Calculated properties

the gas-phase dissociation IrH(PF3)4 → IrH(PF3)3 + PF3
functional: ωB97M-V//ωB97X-D3(BJ)
remark: not checked against measurements
bond dissociation energy at 0 K: 1.86 eV

reaction Mo(EtCp)* + H* → Mo* + EtCpH* on Mo(110), EtCpH: 1-ethylcyclopentadiene
functional: harmonic transition-state theory on optB88-vdW//rev-vdW-DF2
remark: the same calculation in rev-vdW-DF2 missed its lab check on barriers; the saddle is only one stage's, and another may be higher; DFT didn't follow the whole path
log10 of the forward rate constant in s⁻¹ (200 °C, per site at unit coverages): -6.8
log10 of the forward rate constant in s⁻¹ (300 °C, per site at unit coverages): -3.4
log10 of the forward rate constant in s⁻¹ (400 °C, per site at unit coverages): -0.9
log10 of the backward rate constant in s⁻¹ (300 °C, per site at unit coverages): 3.2

a-SiO$_{2}$ slab with 4.1 surface OH per nm², tetrakis(dimethylamido)zirconium adsorbed on a full inhibitor layer of bis(dimethylamino)dimethylsilane (bound by SiMe2(NMe2)2 + H* → SiC4H12N* + C2H7N; 2.1 per nm²), 1.45 nm² supercell, gas pressure 10 Pa
functional: transition-state theory on ωB97M-V//r²SCAN+rVV10
remark: not checked against measurements; one patch of a glass that a learned potential made; the slab has a lower form; with estimated vibrations
log10 of the equilibrium fractional coverage by the intact molecule, ignoring reactions (250 °C): -8.1

complex formed between MoOCl$_{4}$ and HOSiH$_{2}$OSiH$_{2}$OH in the gas phase before they react to yield MoO(OSiH$_{2}$OSiH$_{2}$OH)Cl$_{3}$ and HCl, singlet; second reactant: a molecular model of a pair of neighbouring silanols; surface modeled: silica
functional: ωB97M-V//ωB97X-D3(BJ)
remark: not checked against measurements
enthalpy at 298 K relative to the separated reactants: -69.2 kJ/mol

Ta in place of Hf paired with N in place of O at the 180° domain wall on (010) in polar orthorhombic (Pca21) Hf0.5Zr0.5O2, with the tetragonal pattern reversed and the polar layers in register, which is locally Pbca, cations ordered in planes that alternate along c, charge 0, defect at (0, 0, 0) and (0.25, -0.25, -0.25) of the non-polar parent's cell, 3-fold O site, one defect per 53 Å² of wall
functional: r²SCAN on r²SCAN+rVV10 geometries
remark: not checked against measurements
binding energy to the wall (positive if they attract): -0.004 eV
size of its energy difference between the two domains: 0.369 eV

VSi$_{2}$ (P6$_{2}$22, no. 180), hop of a host Si atom into an adjacent Si vacancy, 2.47 Å hop along (0.33, 0.16, 0.33) in fractional coordinates
functional: PBEsol + a wind-force scattering model
remark: the same calculation in r2SCAN missed its lab check; its sign is often wrong in transition metals
electron-wind coefficient K, the wind's effective charge times the resistivity (negative if pushed along the electron flow) (current along the jump): -41 μΩ cm

a free-standing (011) film of 8 cation layers cut from polar orthorhombic (Pca21) Hf0.5Zr0.5O2, polar axis c, Hf and Zr in alternate planes, at -3% biaxial strain, with 1 × (OH⁻ added on the positive face and H⁺ added on the negative face) per 35 Å² cell
functional: r²SCAN+rVV10
remark: not checked against measurements
mean bond length in cation layer 7 (counted from the polarization's positive face): 2.163 Å
mean bond length in cation layer 8 (counted from the polarization's positive face): 2.105 Å

4H-SiC (P63mc), P on C's site next to interstitial N, 4H polytype, charge 0, C1 symmetry, local vibrational mode: the 2nd highest of 2 found about its light atoms
functional: HSE06 at r²SCAN's lattice
remark: may lie within the host's longitudinal optical band
harmonic wavenumber: 995 cm-1

Σ17 STGB with boundary plane (223) and tilt axis [1-10] in cubic-diamond C
functional: DFT (r2SCAN)
remark: not checked against measurements
work of cleaving the perfect crystal on the boundary's planes: 10.77 J/m²

amorphous In-Ga-Zn oxide (In:Ga:Zn = 1:4:1), H atom (nearest O at 0.995 and 2.49 Å; its O has Zn at 1.89 Å (which has 4 O), Ga at 2.03 Å (5 O), Ga at 2.29 Å (5 O)) at interstitial H (charge 0; as a hydroxyl; nearest metals Ga at 2.1 Å, Ga at 2.4 Å, Zn at 2.4 Å, Ga at 2.6 Å and Ga at 3.3 Å)
functional: LAK on r²SCAN geometries
remark: not checked against measurements; a learned potential made the glass; it may ionize in a larger cell; this form is never the stable one in HSE06
isotropic ¹H hyperfine coupling: -15.2 MHz
principal ¹H hyperfine value (smallest in size): 39.6 MHz
principal ¹H hyperfine value (middle in size): -42.4 MHz
principal ¹H hyperfine value (largest in size): -42.7 MHz

clean (0001) surface of ruthenium, reaction [C5H6O2]H* + Hf(NEtMe)4 → [C5H6O2]Hf(NEtMe)3* + HNEtMe (Hf(NEtMe)4 = tetrakis(ethylmethylamido)hafnium) at a full inhibitor layer of acetylacetone (enol) (bound by Hacac → C5H7O2* + ½ H2; 2.5 per nm²), 1.57 nm² supercell
functional: rev-vdW-DF2//r²SCAN+rVV10
remark: not checked against measurements; the top may be a constrained point on the way into the layer
transition-state energy (relative to the separated reactants): -0.32 eV
activation barrier (from the adsorbed state): 0.67 eV

asymmetric 61.9° grain boundary (1 -5 5)/(-7 -1 1) (Σ17) in fcc Rh
functional: DFT (r2SCAN)
radius of the largest interstitial hole, to the nearest nucleus: 2.18 Å

ZrAl$_{3}$ (I4/mmm, no. 139), zirconium antisite on the aluminum site paired with aluminum interstitial, most stable configuration found, D0_23 phase
functional: RPBE + dilute-defect thermodynamics
remark: not checked against measurements
effective (Arrhenius) formation energy at 300 °C (stoichiometric crystal): 3.45 eV
effective (Arrhenius) formation energy at 300 °C (0.2 at.% excess Al): 4.84 eV
effective (Arrhenius) formation energy at 300 °C (0.2 at.% excess Zr): 2.38 eV

[Al(C$_{2}$H$_{3}$O$_{3}$)(H$_{2}$O)$_{4}$]²⁺(aq), octahedral, singlet, ligand bound by 1 alcohol OH and 1 carboxyl O, protonated at coordinated alcohol O; ligand, in any protonation state: glycolate
functional: B3LYP-D4/C-PCM with 12 explicit outer waters
mean bond length from Al to the ligand's carboxyl O: 1.870 Å
mean bond length from Al to the ligand's alcohol OH: 1.920 Å
mean bond length from Al to water: 1.912 Å
number of hydrogen bonds donated to the outer waters: 9
number of hydrogen bonds accepted from the outer waters: 2

gas-phase ion-pair formation e⁻ + TaCl3(OiPr) → TaCl3⁻ + OiPr⁺ (rearranged) + e⁻
functional: ωB97M-V//ωB97X-D3(BJ)
remark: not checked against measurements; a ground state's spin is unsure
thermochemical threshold energy at 0 K: 8.84 eV

one Li adatom on unsupported graphene with a double vacancy whose 4 dangling bonds are each capped by one H
functional: rev-vdW-DF2 on r²SCAN+rVV10 geometries
remark: the same calculation in r2SCAN+rVV10 missed its lab check
binding energy (at its deepest site, against the free atom, positive if bound): 1.40 eV
energy relative to the free atom (at the transition state for passing through): -0.81 eV
energy relative to an adatom on the pristine sheet (at its deepest site): -0.09 eV
energy relative to an adatom on the pristine sheet (at the transition state for passing through): 0.50 eV

Si(100)-(2×1), with one H on each dimer atom, reaction Si-H* + Ru(dmpd)2 → Si-Ru(dmpd)* + Hdmpd (with further changes of bonds; Ru(dmpd)2 = bis(2,4-dimethylpentadienyl)ruthenium), 1.18 nm² cell, gas at 10 Pa
functional: transition-state theory on r²SCAN+rVV10
remark: this method missed its lab check on sticking probabilities; a lower path may exist; crowded by its periodic images; the saddle may be that of another motion; with estimated vibrations
Arrhenius activation energy of the reaction from the adsorbed state (250 °C): 1.37 eV
log10 of the prefactor of the reaction from the adsorbed state in s⁻¹ (250 °C): 9.9
log10 of the rate constant of the reaction from the adsorbed state in s⁻¹ (250 °C): -3.3
log10 of the reverse rate constant in s⁻¹ (250 °C): 0.1
log10 of the reaction probability per collision (250 °C): -16.2

a-InGaZnO$_{4}$ model prepared by cooling at 3 K/ps, O atom (neighbours Ga at 1.81 Å (which has 4 O), Zn at 1.88 Å (4 O), In at 2.10 Å (5 O); 3.72 Å from the defect) at an O vacancy holding one H (charge -1; as H on metal; the missing O was bonded to 2 In and 1 Zn; nearest metals Zn at 1.4 Å, Ga at 1.5 Å, In at 2.4 Å, Zn at 2.9 Å and Zn at 3.5 Å)
functional: DFT (r2SCAN)
remark: such values missed their lab check; a learned potential made the glass; metals trap two of the electrons, and in HSE06 such forms are almost never as stable as charge +1
quadrupole coupling C_Q of ¹⁷O: 5.51 MHz
field-gradient asymmetry η: 0.39

alpha-AlF$_{3}$ (01-12) slab with one surplus AlF$_{3}$ formula unit on the surface, ligand transfer F* + SiCl4 → Cl* + SiFCl3, which hands Cl to the added Al atom (originally bonded to 5 F; already with 2 Cl in place of as many F), 1.92 nm² surface cell
functional: RPBE//r²SCAN+rVV10
remark: not checked against measurements; a state may be metastable
reaction energy (from the separated reactants to the separated products, in the surface's lowest form found): 0.04 eV

gas-phase insertion reaction of SiH$_{2}$ with GeH$_{4}$ giving GeH$_{3}$SiH$_{3}$
functional: CCSD(T)//ωB97X-D3(BJ)
reaction enthalpy at 298 K: -238.3 kJ/mol

isolated copper adatom on TiN(111) with NH groups filling all nitrogen sites of the next growth layer
functional: RPBE
remark: the same calculation in r2SCAN+rVV10 missed its lab check on metal adatoms; an idealized termination
adsorption energy from the free atom (negative if bound): -1.025 eV

cubic Y$_{2}$O$_{3}$ (Ia-3, no. 206), Pb$_{\mathrm{Y}}$, 8a site, CN = 6 (O), d$_{avg}$ = 2.28 Å
functional: r²SCAN with HSE06 band edges
remark: spin-orbit coupling matters here, and is left out; a charge may not be stable; the carriers may be the host's own; the host's gap may be too narrow; this method missed its lab check
transition level above valence band (-1/-2): 5.36 eV
transition level below conduction band (-1/-2): 0.29 eV
transition level above valence band (-2/-3): 5.58 eV
transition level below conduction band (-2/-3): 0.07 eV

the hcp Ti(0001) / C11b MoSi2(110) junction, listed from the bottom up, matched at 7:3 surface cells, strained by up to 0.5%, each crystal's close-packed rows turned from the last one's by 19°
functional: DFT (r2SCAN)
remark: this method missed its lab check; an idealized interface
work of adhesion (between the lower Ti and the upper MoSi2): 3.99 J/m²

t-ZrO$_{2}$ (101) slab in vacuum (P42/nmc, 5 cation layers), orientation given for a 3.6 × 3.6 × 5.2 Å bulk cell, each surface carrying 6 adsorbed H$_{2}$O per 45 Å²
functional: LDA on r²SCAN+rVV10 geometries
remark: not checked against measurements
energy relative to the bulk monoclinic (P21/c) phase and free H2O at 0 K: -354.5 meV per cation
energy of the crystal that it was cut from relative to the bulk monoclinic (P21/c) phase: 54.7 meV per cation

the reaction SiH2CH3* → SiHCH3* + H* on Si-terminated TaSi2(10-12)
functional: r²SCAN+rVV10//rev-vdW-DF2
remark: not checked against measurements; the surface itself rearranges
reaction energy (each species adsorbed separately): -0.36 eV

β-Si$_{3}$N$_{4}$, Si$_{\mathrm{N}}$, global-minimum configuration found for each charge state
functional: hybrid DFT (HSE06)
remark: the supercell may bias an open shell's anisotropy; not checked against measurements
transition level above the valence band top at a hydrostatic volume change of -1.5% (+2/+1): 0.239 eV
transition level above the valence band top at a hydrostatic volume change of +1.5% (+2/+1): 0.205 eV
transition level above the valence band top at -2% biaxial strain in the (001) plane (+2/+1): 0.305 eV
transition level above the valence band top at +2% biaxial strain in the (001) plane (+2/+1): 0.153 eV
transition level above the valence band top at -1% strain under uniaxial stress along [100] in the most favourable orientation (+2/+1): 0.279 eV
transition level above the valence band top at +1% strain under uniaxial stress along [100] in the most favourable orientation (+2/+1): 0.258 eV

gaseous TiI
functional: ωB97M(2)//PBE0-D3(BJ)
energy of the broken-symmetry doublet relative to the quartet: 33.1 kJ/mol

aqueous cleavage of the Si-O bond of Si(CH3)3-OSi(OH)3 (a cluster model of a silylated oxide or low-k film) by water (helped by H3PO4), direct mechanism with no adduct intermediate, 3 additional explicit waters, etchant concentration 1 mol/L
functional: ωB97M-V/SMD//B3LYP-D4
remark: this method missed its lab check
Gibbs energy barrier at 25 °C (largest rise from the reactants or any minimum reached first): 94.2 kJ/mol
log10 of the Eyring rate per bond in s⁻¹ (25 °C, 1 mol/L of etchant): -3.7
log10 of the second-order Eyring rate constant per bond in L mol⁻¹ s⁻¹ (25 °C, dilute limit): -3.7

Mn-on-Al substitutional defect at a CsCl-type RuAl Σ5 (310)[001] symmetric tilt CSL boundary, 1.18 solute atoms/nm²
functional: DFT (r2SCAN)
remark: not checked against measurements; the functionals disagree on the sign
segregation energy from the same sort of site in bulk RuAl (negative if bound) (most stable site): -0.17 eV

gas-phase dissociative electron attachment e⁻ + Mo(NtBu)2Me → Mo(NtBu)2⁻ + CH3
functional: B2GP-PLYP-D3(BJ)//ωB97X-D3(BJ)
remark: not checked against measurements
thermochemical threshold energy at 0 K: 1.95 eV

Si$_{0.5}$Ge$_{0.5}$(100)-(2×1) with one H per dimer atom, after substituting I for 1.6 H per nm², 1.23 nm² surface cell
functional: r²SCAN+rVV10
remark: one random arrangement of the alloy
number of broken back bonds in the cell: 0.0

Mo monomer on Co(10-10)
functional: RPBE
remark: the same calculation in r2SCAN+rVV10 missed its lab check on barriers; functionals disagree on its spin
hopping diffusion barrier in the second easiest direction: 1.177 eV
barrier for exchange with a surface atom: 0.892 eV